Simulation summary

Crystal  Symmetry  Functional  Remark  ΔE_mix vs. R-3m HgZnO2 and R-3m HgSrO2 [meV/atom]
Hg2 O4 Sr1 Zn1  P2/m, #10  PBE0  doubtful: it includes the strain energy of another functional's geometry  74.86